Calculated properties

silver lead tin telluride AgPb11Sn4Te16 in P1, triclinic | HSEsol | crystallographic density Dx 7.90 g/cm3 | energy relative to competing phases 24 meV atom⁻¹
barium thorium palladium phosphide BaThPd2P2 in P-3m1, trigonal | r2SCAN | average volume per atom 22.2 Å³/atom
Ag2BeSiTe4 in I-4, tetragonal | HSE06 | p-type Fermi surface complexity factor calculated with the HSE06 hybrid functional 0.9 | smallest principal hole effective mass (HSE06) 0.28 m_0 | mh* in the heaviest direction (HSE06) 0.51 m_0 | min[E_VB1(k) − E_VB2(k)] for the top two valence bands near the VBM (HSE06) 0.14 eV | assured Nv*K* for holes (HSE06) 0.9 | assured hole DOS mass mdh calculated with the HSE06 hybrid functional 0.39 m_0
manganese iron boride MnFe2B4 in Immm, orthorhombic | r2SCAN | magnetic moment 0.00 μB per atom